Calculated properties

RhAl in Pm-3m, Ni randomly substituted for Rh, concentration 24% on the rhodium sublattice, 11.8 per 100 sites overall by GGA-PBEsol => electronic density of states at the Fermi energy, N(E<sub>F</sub>) 0.44 states/(eV atom)